{"compound": "aqueous-phase rupture of the Si–O linkage in Si(OH)₃-OGe(OH)₃, a cluster mimicking the oxide on SiGe, by the OH⁻ anion", "system": "3 further explicit waters, etchant at 1 mol/L, associative path", "method": "ωB97M-V/C-PCM//B3LYP-D4", "remark": "this method missed its lab check", "ΔG‡(25 °C, largest rise from reactants or any earlier minimum) [kJ/mol]": 50.8, "log₁₀(k_TST/s⁻¹) per bond (25 °C, [etchant] = 1 M)": 3.9}
{"compound": "a-InGaZnO₄", "system": "O atom (bonded to 3 In and 1 Ga; to 2 In and 1 Ga without the defect; 3.71 Å from the defect) at an O vacancy holding two H (charge 0; as one H on metal and a hydroxyl; the missing O was bonded to 3 In; nearest metals In at 2.0 Å, In at 2.1 Å, In at 2.3 Å, Zn at 3.0 Å and Zn at 3.2 Å)", "method": "DFT (r2SCAN)", "remark": "such values missed their lab check; a learned potential made the glass; it may ionize in a larger cell; includes a lasting rearrangement of the glass", "¹⁷O QCC (C_Q) [MHz]": -3.65, "asymmetry parameter η of the electric field gradient tensor": 0.24}
{"compound": "rutile TiO2 with 2 Y for Ti and 1 O vacancy in 8 formula units", "system": "lowest arrangement found, (101) film clamped to the lattice of IrO2, space group P1, the ideal rutile cell's axes", "method": "r2SCAN+rVV10", "remark": "not checked against measurements; the rutile cell is partly reconstructed", "a-axis length [angstrom]": 4.662, "unit-cell edge length b [angstrom]": 4.482, "c [angstrom]": 3.218, "volume per formula unit [Å3]": 33.28, "max. cell-angle deviation from 90° [degrees]": 7.1}
{"compound": "a-In-Zn-O (cation ratio In:Zn = 1:3)", "system": "Zn atom (bonded to 4 O; 3.91 Å from the defect) at interstitial H (charge +1; as a hydroxyl; nearest metals Zn at 2.4 Å, Zn at 2.5 Å, Zn at 2.6 Å, In at 2.7 Å and Zn at 2.8 Å)", "method": "HSE06 on r2SCAN geometries", "remark": "such values missed their lab check; a learned potential made the glass; includes a lasting rearrangement of the glass", "C_Q (e²qQ/h) of ⁶⁷Zn [MHz]": 29.2}